Calculated properties

We ran RPBE on gallium arsenide (GaAs) [No. 216] (relaxed (111)[11-2] shear, constant hydrostatic P = 4 GPa, stress and strain measured from the pressurized state) and found that its true shear stress τ at γ = 1.4% is 0.47 GPa, its true shear stress τ at γ = 3.5% is 1.13 GPa, its true shear stress τ at γ = 7% is 2.12 GPa, its true shear stress τ at γ = 10.5% is 2.96 GPa, its true shear stress τ at γ = 14% is 3.65 GPa and its true shear stress τ at γ = 17.5% is 4.20 GPa. We ran GGA-PBEsol on C [Fd-3m] (in shear on (110) along [1-10], other stresses relaxed) and found that its true shear stress τ at γ = 21% is 91.7 GPa, its true shear stress τ at γ = 24.5% is 103.6 GPa, its true shear stress τ at γ = 28% is 113.0 GPa, its true shear stress τ at γ = 31.5% is 120.4 GPa, its true shear stress τ at γ = 35% is 126.3 GPa and its true shear stress τ at γ = 38.5% is 130.2 GPa. When an ordered alloy with Ga on 1 of 8 In sites in InP [F-43m] (neutral In7GaP8 cell of symmetry F-43m, in shear on (111) along [11-2], other stresses relaxed) is calculated with r2SCAN meta-GGA, the true shear stress τ at γ = 42% is 4.91 GPa. When iridium (Ir) [No. 225] (pure shear stress on the (001) plane in the [110] direction) is calculated with GGA-PBEsol, the true shear stress τ at γ = 1.4% is 3.96 GPa, the true shear stress τ at γ = 3.5% is 9.77 GPa and the true shear stress τ at γ = 7% is 18.7 GPa.